First-principles data

PET-OMAD-S (machine-learned potential) gives Sc4AlN5 (I4/mmm) a cell volume per atom of 11 A^3/atom. DFT-PBEsol gives Ga2PAs (P3m1) (+0.8% biaxial strain in the (0001) plane) a cell parameter a of 3.940 angstrom, a cell length c of 6.427 angstrom, a mass density of 4.715 g/cc, an average nearest-neighbor distance ⟨dNN⟩ of 2.389 angstrom, a shortest Ga–neighbor distance in the first coordination shell of 2.366 angstrom and a distance from gallium to the furthest atom in its first coordination sphere of 2.457 angstrom. DFT (LDA) predicts that Y3Ga2Al3N8 (Pm) has a calculated VBM–CBM gap of 1.3 eV. PET-OMAD-S (machine-learned potential) gives W2NbCN2 (P-6m2) (biaxial ε∥ = -2.4%, (0001) plane) a cell volume per atom of 10 A^3/atom. DFT (r2SCAN) predicts that MoW2ZrN4 (P3m1) (+1% [11-20] uniaxial strain) has a density of states N(E) averaged over approximately EF ± 0.2 eV of 0.356 states/eV per atom, a ΔE vs. the undeformed cell of 1.468 meV atom⁻¹ and a σ_uniaxial (tensile > 0) of 4.476 GPa. PW91 predicts that CoHfGe2Si2 (R3m) has a cell volume per atom of 17 A^3/atom. DFT-PBEsol gives cubic ZrCoF6 a density of states N(E) averaged over approximately EF ± 0.2 eV of 0.929 states/eV per atom, a spin polarization P close to the Fermi level of -100 % and a largest local magnetic moment (spin contribution) of 2.562 Bohr magnetons. DFT (r2SCAN) predicts that Co2Cu (P-3m1) has a magnetization M of 1.2 μ_B/atom. DFT-PBEsol gives AlScO3 (R3m) (-1% [11-20] uniaxial strain) a calculated VBM–CBM gap of 4.0 eV. PW91 predicts that OsMnMoZr (I-4m2) has a density of states N(E) averaged over approximately EF ± 0.4 eV of 0.931 states/eV per atom and a largest local magnetic moment (spin contribution) of 1.445 Bohr magnetons. DFT (LDA) predicts that MnNiY2O6 (P-6m2) (remark: doubtful) has a density of states N(E) averaged over approximately EF ± 0.2 eV of 0.256 states/eV per atom and a spin polarization P close to the Fermi level of 30.15 %. PET-OMat-S (machine-learned potential) gives Cu2Mn2GeSb (Pmm2) (biaxial ε∥ = -1%, (100) plane) a cell volume per atom of 15 A^3/atom. optB88-vdW gives CuSb2GaTe5 (P3m1) (+2.4% biaxial strain in the (0001) plane) a density of states N(E) averaged over approximately EF ± 0.2 eV of 0.328 states/eV per atom. PBE+U gives Ni8GdLuB2 (P6/mmm) a cell volume per atom of 12 A^3/atom. DFT-PBEsol predicts that Sc2Ca2CAs2 (P-6m2) (lattice fixed to that of Sr2Sc2CAs2) (remark: doubtful) has a density of states N(E) averaged over approximately EF ± 0.2 eV of 0.176 states/eV per atom. DFT-PBEsol gives TaAlBa2O6 (P4/mmm) a calculated VBM–CBM gap of 0.9 eV.